Computed values

Q: What does PBEsol ΔSCF on r2SCAN+rVV10 geometries give for a C atom (in C12H30HfN3; bonded to 2 H, N and C; one of 6 alike) of the adsorbed product of the step O-H* + Hf(NEt2)4 → O-Hf(NEt2)3* + HNEt2 on silanol-terminated SiO2 (α-cristobalite, (101) face) with 4.9 single ≡Si–OH sites per nm² (coverage 0.61 × 10¹⁴ cm⁻²) (remark: not checked against measurements; the product may have lower forms)?
A: The core-level C 1s binding-energy shift (relative to C bonded to 2 H, N and C in gaseous Hf(NEt2)4, a mean over 8 such atoms) is -0.18 eV.

Task: estimate the r2SCAN ΔSCF on r2SCAN+rVV10 geometries result for a C atom (in a molecule with no bond to the surface; bonded to H, 2 C and Ru; one of 8 alike) of intact adsorbed Ru(EtCp)2 on hydroxylated α-Al2O3 (0001) facet with bridge-bonded OH at a surface concentration of 15.3/nm² (coverage 0.73 × 10¹⁴ cm⁻²) (remark: not checked against measurements).
Answer: core-level C 1s binding-energy shift (relative to C bonded to H, 2 C and Ru in gaseous Ru(EtCp)2, a mean over 8 such atoms) -0.94 eV, initial-state part of the C 1s shift (relative to C bonded to H, 2 C and Ru in gaseous Ru(EtCp)2, a mean over 8 such atoms) -0.20 eV and final-state (screening) part of the C 1s shift (relative to C bonded to H, 2 C and Ru in gaseous Ru(EtCp)2, a mean over 8 such atoms) -0.74 eV

Task: estimate the PBEsol ΔSCF on r2SCAN+rVV10 geometries result for a C atom (in C9H17N2Zr; bonded to H, 2 C and Zr; one of 5 alike) of reacted ZrCp(NMe2)3 (split into C9H17N2Zr (on Mo and O) and C2H6N (on Mo)) on Mo(110) surface with a 1/2 ML (2×1) oxygen overlayer in threefold sites (coverage 0.89 × 10¹⁴ cm⁻²) (remark: not checked against measurements; other products may be lower).
Answer: core-level C 1s binding-energy shift (relative to C bonded to H, 2 C and Zr in gaseous ZrCp(NMe2)3, after adding the adsorbate-free surface's work function) 0.16 eV

Q: What does PBEsol ΔSCF on HSE06 geometries give for a C atom (bonded to 1 F at 1.43 Å and 3 Si at 1.90 to 1.96 Å; bonded to the added F; 0.9 Å into the 4H-SiC from the interface at the C face (000-1) of 4H-SiC) at a C dangling bond (backed by three Si) with added F (charge 0; 0.2 Å into the 4H-SiC from the interface at the C face (000-1) of 4H-SiC) in a stack of nitrided SiO2 on the 4H-SiC{0001} faces (remark: atoms' shifts narrowly missed their lab check; one small model of the interface)?
A: The ΔBE (C 1s, same atom, with defect minus without) is 1.94 eV, the C 1s chemical shift due to initial-state effects, relative to the same atom in the defect-free system is 1.99 eV and the contribution of final-state screening to the carbon 1s XPS shift compared with the same atom without the defect is -0.05 eV.